Calculated properties

Compound & Case & Method & Remark & Calculated Γ-point electronic gap of the cell in the reaction's final state [eV] \\
\hline
Hf$_2$Si$_2$O$_5$N$_2$ glass & reaction Hf-O + HF → Hf-F + H-O of one molecule with one Hf-O bond, scission of one 1.96 Å bond chosen for its low-energy product, with 6 O around the attacked hafnium and 2 Hf subtending 147° at the leaving oxygen & PBE0-D3(BJ) on r2SCAN+rVV10 geometries & a learned potential made the glass; the molecule splits at another bond first; the attacked bond doesn't fully break & 4.99 \\
Ta$_3$N$_5$ glass & reaction Ta-N + HF → Ta-F + H-N of one molecule with one Ta-N bond, attack at the Ta of one TaN5 unit, 1.91 Å bond taken as typical, leaving N shared by 3 Ta at 118° and 127° to this bond & PBE0-D3(BJ) on r2SCAN+rVV10 geometries & a learned potential made the glass; the molecule splits at another bond first; the attacked bond doesn't fully break & 2.96 \\